{"formula": "NiAl2ZrN4", "sg": "Pm", "xc": "r²SCAN", "formation energy [eV per atom]": -1.27}